Computed values

Task: estimate the r2SCAN result for a pair of Ti atoms, each substituting for Al, in RuAl (Pm-3m, No. 221) (CsCl-type, supercell with 108 lattice sites, 4.24 Å apart after relaxation, sites 4.22 Å apart in the perfect lattice, 2 host neighbours in common).
Answer: relaxation volume change ΔV_rel on pairing 0.1 Å3, largest displacement among the host lattice atoms 0.03 angstrom, net Bader charge of titanium 1.46 e, nearest Ti–Ru separation 2.60 angstrom and displacement of Ti from the ideal lattice site 0.01 angstrom

Task: estimate the RPBE on rescaled r²SCAN geometries result for the complex of an interstitial N atom and a substitutional S_Ru defect in Ru (P6_3/mmc, No. 194) (96-site cell, 2.53 Å separation, no common host neighbours, N with 5 Ru neighbours) (remark: not checked against measurements; the interaction reaches far, so further shells and periodic images may matter).
Answer: pair binding energy (positive when binding is favorable) 0.934 eV